DFT results

| Crystal | Symmetry | Case | Method | Remark | net magnetization [μB/atom] | measured |
|---|---|---|---|---|---|---|
| Mg3CuO4 (magnesium copper oxide) | R-3m | - | r²SCAN | - | 0.12 | - |
| VMo2PtTe8 (vanadium molybdenum platinum telluride) | P2/m | - | r²SCAN+rVV10 | - | 0.15 | - |
| HfPdMn | I4mm | - | GGA-PBEsol | - | 0.00 | - |
| ScCr2AlO6 (scandium chromium aluminum oxide) | R3 | - | HSE | - | 0.60 | - |
| AlB2-type chromium diboride | - | - | HSE | - | 0.78 | - |
| In2MnZnF6 (indium manganese zinc fluoride) | Fm-3m | -2% [110] uniaxial strain | GGA-PBEsol | - | 0.50 | - |
| Sr2MnBr6 (strontium manganese bromide) | R-3 | using the Ca2MnBr6 cell parameters | r²SCAN+rVV10 | - | 0.56 | - |
| Ni-Mg compound Ni3Mg | I4/mmm | using the Pd3Mg cell parameters | GGA-PBEsol | - | 0.32 | - |
| SrCoPdO6 | P-31c | - | GGA-PBEsol | - | 0.33 | - |
| MnO | Cm | at 6 GPa | GGA-PBEsol | - | 0.00 | - |
| Fe-Ni compound Fe3Ni | Immm | - | revTPSS | - | 2.15 | - |
| Fe-Pd compound Fe7Pd9 | I4/mmm | (110) in-plane biaxial strain of +1% | TM | not the ground state | 0.20 | - |
| Zr-Mn-In compound ZrMn4In | F-43m | ↑↑↓↓ spin order | HSEsol | - | 0.00 | - |
| RbMnS2 (rubidium manganese sulfide) | I-4m2 | using the RbMnSe2 cell parameters | GGA-PBEsol | - | 1.00 | - |
| Co-Pt-Ni compound Co3PtNi2 | P2/m | +1.5% [010] uniaxial strain | GGA-PBEsol | - | 1.14 | - |
| PbCoC2O6 | R-3m | - | r²SCAN | - | 0.30 | - |
| Ag2Ni2TeO6 | C2/m | - | r²SCAN | - | 0.36 | - |
| Al2CrTeO8 | Cmmm | - | SOGGA11 | - | 0.17 | - |
| Hf4Fe4Au2Rh2AlIn3 | Fmm2 | - | GGA-PBEsol | doubtful | 0.03 | - |
| Ag2AlFeCl6I2 | P1 | spins antiparallel between neighbouring (010) planes | HLE17 | - | 0.00 | - |
| rhombohedral lanthanum iron oxide | - | +2% [11-20] uniaxial strain | optB88-vdW | doubtful: the cells may differ in a second way, such as a distortion that only some of them made, so their differences needn't come from the stated change | 0.67 | unstrained LaFeO3 (orthorhombic perovskite, Pnma): saturation moment per atom 0.0088 μB (single crystal, in a saturating field, weak ferromagnetic moment of canted antiferromagnet) |
| Co-Ni-In compound CoNi2In3 | P4/mmm | - | OFR2 | - | 0.11 | - |
| HfFe6Ge4Si2 | P6/mmm | - | GGA-PBEsol | doubtful | 0.00 | - |
| Mn5Co6Ge (manganese cobalt germanide) | Immm | +2% [001] uniaxial strain | r²SCAN | - | 1.75 | - |
| MoTlO4 (molybdenum thallium oxide) | Cmmm | - | DFT-LDA | - | 0.12 | - |
| CuSnF6 (copper tin fluoride) | P-31c | - | r²SCAN+rVV10 | - | 0.12 | - |
| alpha-oxygen (O) | - | -1% [010] uniaxial strain | HISS | doubtful: a reported test of magnetic order or of stability may not show what is said of it | 1.00 | - |
| H4NiO2F2 | C2/m | - | MS-PBEl | - | 0.22 | - |
| vanadium(IV) telluride | P6_3mc | pressure: 1 GPa | rev-vdW-DF2+SOC | doubtful | 0.24 | - |
| Zr-Co-Zn-Hg compound Zr3Co3Zn2Hg | Amm2 | - | HSE | - | 0.39 | - |
| Co-Ir-Pd compound Co2IrPd | P2_1/m | - | optB88-vdW | - | 0.97 | - |
| ilmenite-type MnGeO3 | R-3 | - | GGA-PBEsol | - | 0.00 | - |